| Compound | Space group | Theory | Result |
|---|---|---|---|
| Al4P3As | R-3m | MACE-MPA-0 (machine-learned potential) | VRH shear modulus G 45.84 GPa; E_VRH 118.3 GPa; elastic modulus C11 154.7 GPa; elastic modulus C12 64.08 GPa; elastic modulus C13 65.86 GPa; elastic modulus C33 145.2 GPa |
| AlCdScO4 | R3m | DFT (PBEsol) | VRH shear modulus G 35.78 GPa; E_VRH 100.2 GPa; elastic modulus C11 231.5 GPa; elastic modulus C12 119.3 GPa; elastic modulus C13 131.3 GPa |
| In4Ca2Si3Ge | Cm | PET-MAD-S 1.6 (machine-learned potential) | VRH shear modulus G 29.94 GPa; E_VRH 75.48 GPa; highest phonon frequency at q = 0 for the cell used in the calculation 299.7 cm-1; alloy formation enthalpy from the P-3m1 parent compounds CaIn2Ge2 and CaIn2Si2 -1.167 meV atom⁻¹; Poisson's ratio from the Hill-averaged bulk and shear moduli 0.261; longitudinal wave velocity of the polycrystalline aggregate 4.446 km s⁻¹ |
| Rb4CsI5 | Immm | PET-OMAD-S (machine-learned potential) | VRH shear modulus G 4.54 GPa; E_VRH 11.80 GPa; Poisson's ratio from the Hill-averaged bulk and shear moduli 0.300; longitudinal wave velocity of the polycrystalline aggregate 2.076 km s⁻¹; transverse sound velocity vt of the polycrystalline aggregate 1.110 km s⁻¹; θD^el 100.2 K |
| AgNaF2 | R-3m | DFT (PBEsol) | VRH shear modulus G 8.30 GPa; E_VRH 23.27 GPa; elastic modulus C11 41.74 GPa; elastic modulus C12 21.86 GPa; elastic modulus C13 33.93 GPa |
| Zn2Cd3S4Se | R3m | MACE-MPA-0 (machine-learned potential) | VRH shear modulus G 16.93 GPa; E_VRH 45.78 GPa; elastic modulus C11 77.85 GPa; elastic modulus C12 36.73 GPa; elastic modulus C13 34.43 GPa; elastic modulus C33 99.09 GPa |
| SnSi4C5 | I-4m2 | PET-OMAD-S (machine-learned potential) | VRH shear modulus G 145.7 GPa; E_VRH 350.2 GPa; elastic modulus C11 428.0 GPa; elastic modulus C12 34.54 GPa; elastic modulus C13 123.7 GPa; elastic modulus C33 342.6 GPa |
| PbV2 | I4/mmm | PET-OMat-S (machine-learned potential) | VRH shear modulus G 59.43 GPa; E_VRH 151.6 GPa; elastic modulus C11 194.9 GPa; elastic modulus C12 97.43 GPa; elastic modulus C13 67.75 GPa; elastic modulus C33 164.6 GPa |
| Nb2TaTi | Fm-3m | PET-OMAD-S (machine-learned potential) | VRH shear modulus G 19.11 GPa; E_VRH 54.81 GPa; elastic modulus C11 170.1 GPa; elastic modulus C12 124.0 GPa; elastic modulus C44 16.86 GPa; Poisson's ratio from the Hill-averaged bulk and shear moduli 0.434 |
| Zr3MgN | Pmmm | PET-OMAD-S (machine-learned potential) | VRH shear modulus G 43.81 GPa; E_VRH 113.8 GPa; Poisson's ratio from the Hill-averaged bulk and shear moduli 0.298; longitudinal wave velocity of the polycrystalline aggregate 5.213 km s⁻¹; transverse sound velocity vt of the polycrystalline aggregate 2.794 km s⁻¹; θD^el 351.5 K |
| BaAgSi | P63/mmc | PET-OMat-S (machine-learned potential) | VRH shear modulus G 17.01 GPa; E_VRH 45.01 GPa; elastic modulus C11 70.73 GPa; elastic modulus C12 44.76 GPa; elastic modulus C13 22.98 GPa; elastic modulus C33 63.58 GPa |
| ScGaIn2S6 | Pm | DFT (PBEsol) | VRH shear modulus G 16.41 GPa; E_VRH 42.43 GPa; Poisson's ratio from the Hill-averaged bulk and shear moduli 0.293; longitudinal wave velocity of the polycrystalline aggregate 3.878 km s⁻¹; transverse sound velocity vt of the polycrystalline aggregate 2.098 km s⁻¹ |